{"compound": "RbCs₂AsF₆ (110)", "space_group": "Fm3̄m", "system": "13.3 Å film", "method": "DFT-r2SCAN", "calculated smallest direct gap [eV]": 4.718}
{"compound": "Al₄CuMo", "space_group": "P4/mmm", "method": "DFT-PBEsol", "remark": "without LO-TO splitting", "highest zone-center phonon frequency [cm-1]": 330}
{"compound": "CuPt₂Fe", "space_group": "Pmmm", "system": "Mn on the Fe site (Mn(Fe)), 1 in 8", "method": "DFT-r2SCAN", "density of states within about 0.4 eV of the Fermi level [states/eV per atom]": 0.475, "spin polarisation near the Fermi level [%]": 6.97, "net spin moment of the cell [μB]": 0.349, "largest spin moment on one atom [μB]": 4.149}
{"compound": "AgBO2", "space_group": "C2/c", "system": "(001) surface, 7.6 Å film", "method": "r2SCAN+rVV10", "ionization energy [eV]": 6.54}
{"compound": "ZrHf₃Mg₃", "space_group": "P6₃/m", "system": "neutral interstitial Zr (Zrᵢ), 28-atom cell, from the pure elements", "method": "DFT-r2SCAN", "formation energy [eV]": 2.48}
{"compound": "HgSe (100)", "space_group": "Pmn2₁", "system": "7.9 Å film", "method": "DFT-HSE06", "remark": "doubtful: a label or description may not fit the structure that was computed", "calculated band gap [eV]": 1.14, "measured": "bulk HgSe (F-43m): band gap = 0.0 eV (zero-gap material)"}
{"compound": "In₅Y₄Sr (110)", "space_group": "P4/mmm", "system": "5.3 Å film", "method": "HISS", "work function [eV]": 3.47}
{"compound": "Ru₂TaTi₃", "space_group": "P4/mmm", "system": "Mo on the Ta site (Mo(Ta)), 1 in 4", "method": "r2SCAN+SOC", "density of states within about 0.4 eV of the Fermi level [states/eV per atom]": 0.625}
{"compound": "Pt3Te8", "space_group": "R-3", "system": "neutral Te vacancy (2-fold site), 33-atom cell, Te-rich", "method": "DFT-r2SCAN", "formation energy [eV]": 0.96}
{"compound": "BaSrBi2Cu2S6", "space_group": "Amm2", "method": "DFT-r2SCAN", "onset of strong absorption (10 per μm) [eV]": 2.330, "reflectance at 589 nm [%]": 31.55, "refractive index at 589 nm": 3.549, "extinction coefficient at 589 nm": 0.216, "refractive index at 193 nm": 1.480, "extinction coefficient at 193 nm": 1.972}
{"compound": "Fe₃VTa₂", "space_group": "R3̄m", "system": "neutral vanadium antisite on the Fe site, 24-atom cell", "method": "optPBE-vdW", "density of states within about 0.4 eV of the Fermi level [states/eV per atom]": 1.245, "spin polarisation near the Fermi level [%]": -7.50, "net spin moment of the cell [μB]": 11.25, "largest spin moment on one atom [μB]": 1.172}
{"compound": "GaAuTe₂", "space_group": "Ibam", "system": "two-dimensional structure, 1 layer", "method": "TASK", "hole mass (harmonic mean over directions) [m_e]": 0.316}
{"compound": "awaruite (FeNi₃)", "system": "Ru on the Fe site (Ru(Fe)), 1 in 8", "method": "DFT-PBEsol", "density of states within about 0.4 eV of the Fermi level [states/eV per atom]": 0.946, "spin polarisation near the Fermi level [%]": -53.06, "net spin moment of the cell [μB]": 36.85, "largest spin moment on one atom [μB]": 2.954}
{"compound": "CoB", "space_group": "I41/amd", "system": "(110) surface, 5.2 Å film", "method": "DFT-r2SCAN", "mean distance to the nearest neighbour [Å]": 1.911, "distance between the film's outermost nuclei [Å]": 4.020, "shortest distance between two atoms [Å]": 1.787}
{"compound": "InTi₃S₆", "space_group": "R3̄", "method": "MACE-MPA-0 (machine-learned potential)", "formation energy [eV/atom]": -1.22}
{"compound": "MgYSc2Cu4", "space_group": "R-3m", "system": "neutral Y-on-Mg antisite, 32-atom cell, from the pure elements", "method": "DFT-PBEsol", "formation energy [eV]": 0.17}
{"compound": "Sn₂Pt₂NbSc", "space_group": "Pmn2₁", "method": "SOGGA11-X", "calculated widest gap near the Fermi level [eV]": 2.171, "calculated gap between filled and empty levels [eV]": 2.171}
{"compound": "Ir₂LaSrGe₄", "space_group": "Amm2", "method": "DFT-HSE06", "calculated band gap [eV]": 0.00}
{"compound": "IrMgRbCl₆", "space_group": "P312", "method": "DFT-PBEsol", "bulk modulus [GPa]": 20}
{"compound": "GaMnCuS₃", "space_group": "P1", "method": "N12", "net magnetic moment [μB/atom]": 0.83}
{"compound": "Hf5CoZn4", "space_group": "P4/mmm", "method": "DFT-r2SCAN", "lattice constant a [Å]": 3.237, "lattice constant c [Å]": 16.37, "density [g/cm³]": 11.74, "mean distance to the nearest neighbour [Å]": 2.802, "shortest distance between two atoms [Å]": 2.739}
{"compound": "CoFe₃Mn (100)", "space_group": "Imm2", "system": "3.6 Å film", "method": "DFT-PBEsol", "remark": "doubtful", "density of states within about 0.2 eV of the Fermi level [states/eV per atom]": 1.157, "spin polarisation near the Fermi level [%]": -43.20, "largest spin moment on one atom [μB]": 3.601}
{"compound": "La₄Si₂Sb", "space_group": "I4̄2d", "system": "Ge on the Si site (Ge(Si)), 1 in 8", "method": "DFT-HSE06", "substitution energy [eV]": -0.44}
{"compound": "AuSr₈As₅", "space_group": "I4̄", "method": "r2SCAN0", "calculated widest gap near the Fermi level [eV]": 2.333, "calculated gap between filled and empty levels [eV]": 2.333}
{"compound": "Cu₂Pd₃Mg (101̄0)", "space_group": "P3̄m1", "system": "14.7 Å film", "method": "r2SCAN-L", "work function [eV]": 4.54}
{"compound": "CdSr₂O₃ (101̄0)", "space_group": "P3̄m1", "system": "9.2 Å film", "method": "SCAN+rVV10", "remark": "doubtful: it includes the strain energy of another functional's geometry", "surface energy [J/m2]": 1.54}
{"compound": "Hf3Zn2In", "system": "(101) film, about 12 Å thick ({301} on the underlying tetragonal axes), with Al for the outermost Zn", "method": "AM05", "density of states within about 0.2 eV of the Fermi level [states/eV per atom]": 0.983}
{"compound": "BeP₂ (001)", "space_group": "P2₁/c", "system": "6.9 Å film", "method": "DFT-HSE06", "surface energy [J/m2]": 1.13}
{"compound": "CaBaAs₂ (112̄0)", "space_group": "P6̄m2", "system": "7.1 Å film", "method": "DFT-PBEsol", "surface energy [J/m2]": 0.78}
{"compound": "D03 Mg3Y", "space_group": "Fm-3m", "system": "neutral Mg vacancy (next to 8 Mg), 32-atom cell, Y-rich", "method": "DFT-r2SCAN", "remark": "doubtful", "formation energy [eV]": 1.78}
{"compound": "TiAl5", "space_group": "C2/m", "system": "(100) surface, 11.7 Å film", "method": "DFT-r2SCAN", "mean distance to the nearest neighbour [Å]": 2.759, "distance between the film's outermost nuclei [Å]": 9.338, "shortest distance between two atoms [Å]": 2.736}
{"compound": "WGe₂ (101)", "space_group": "I4/mmm", "system": "15.3 Å film", "method": "DFT-r2SCAN", "work function [eV]": 4.94}